{"compound": "intermetallic Ca3Mg3Zn2", "space_group": "P-62m, no. 189", "method": "r2SCAN", "heat of formation [eV/atom]": -0.12}
{"compound": "hafnium palladium germanide (Hf6PdGe2)", "space_group": "P-62m, no. 189", "method": "r2SCAN", "heat of formation [eV/atom]": -0.56}
{"compound": "sodium cobalt indium oxide (Na3CoIn3O8)", "space_group": "R-3m, no. 166", "method": "r2SCAN+U", "heat of formation [eV/atom]": -1.73}
{"compound": "strontium palladium antimonide (Sr2Pd4Sb3)", "space_group": "Cmce, no. 64", "method": "r2SCAN", "heat of formation [eV/atom]": -0.77}